With WC, we obtain for Zr6N6Te2S [P-31m] (remark: doubtful: it includes the strain energy of another functional's geometry) an energy of mixing from Zr2N2Te and Zr2N2S in the P-3m1 structure of 43.87 meV/atom.

With r²SCAN, we obtain for a (100)-oriented Ag₄AuPd surface [C2/m] (12.8 Å film) a density of states within about 0.2 eV of the Fermi level of 0.285 states/eV per atom.